Task: estimate the r2SCAN+rVV10 result for GaZr4S8 (space group R-3m).
Answer: E_form -1.62 eV per atom

Q: What does DFT-r2SCAN give for Y3Pd2 (space group R-3)?
A: The E_form is -0.73 eV per atom.

Q: What does DFT-r2SCAN give for Ba2Au3AlSn4 (space group P-4m2)?
A: The E_form is -0.60 eV per atom.

Q: What does r2SCAN+rVV10 give for CaAc4S7 (space group Cm)?
A: The E_form is -2.48 eV per atom.

Task: estimate the r2SCAN+rVV10 result for C11H11AgN2O3S (space group P-1).
Answer: E_form -0.19 eV per atom

Q: What does DFT-r2SCAN give for Ca2Mn2N3 (space group C2/m)?
A: The E_form is -0.90 eV per atom.

Task: estimate the DFT-r2SCAN result for TiFeNi14 (space group P4/mmm).
Answer: E_form -0.11 eV per atom

Task: estimate the DFT-r2SCAN result for UCuGa (space group P63/mmc).
Answer: E_form -0.23 eV per atom

Task: estimate the DFT-r2SCAN result for Li2CdRuF8 (space group Cmmm).
Answer: E_form -2.50 eV per atom

Task: estimate the r2SCAN+rVV10 result for FrY5Te8 (space group C2/m).
Answer: E_form -1.68 eV per atom

Q: What does DFT-r2SCAN give for Sc12Co6Sn (space group Im-3)?
A: The E_form is -0.26 eV per atom.

Task: estimate the DFT-r2SCAN result for TiRhPd (space group P63/mmc).
Answer: E_form -0.68 eV per atom

Q: What does r2SCAN+rVV10 give for Na4AgBr5 (space group Immm)?
A: The E_form is -1.52 eV per atom.

Q: What does r2SCAN+rVV10 give for Cs4InBr7 (space group C2)?
A: The E_form is -1.68 eV per atom.

Q: What does DFT-r2SCAN give for SrCa3Rh (space group P-1)?
A: The E_form is -0.21 eV per atom.

Q: What does DFT-r2SCAN give for YMgRh2Si2 (space group P-3m1)?
A: The E_form is -0.92 eV per atom.

Q: What does DFT-r2SCAN give for KZrVO5 (space group C2/c)?
A: The E_form is -2.96 eV per atom.

Q: What does DFT-r2SCAN give for ScNiAl5 (space group P4/mmm)?
A: The E_form is -0.51 eV per atom.

Task: estimate the DFT-r2SCAN result for Ba2Ga3Al (space group Cm).
Answer: E_form -0.48 eV per atom

Q: What does r2SCAN+rVV10 give for CdSb2F8 (space group C2/m)?
A: The E_form is -2.49 eV per atom.

Q: What does r2SCAN+rVV10 give for Ba2ZnP2 (space group Cmc21)?
A: The E_form is -1.08 eV per atom.

Q: What does DFT-r2SCAN give for Na2CaAsF (space group P4/mmm)?
A: The E_form is -1.77 eV per atom.

Task: estimate the r2SCAN+U result for HgCoPuO6 (space group P-31c).
Answer: E_form -1.57 eV per atom

Q: What does DFT-r2SCAN give for LaPuCd2As2O2 (space group P4mm)?
A: The E_form is -1.87 eV per atom.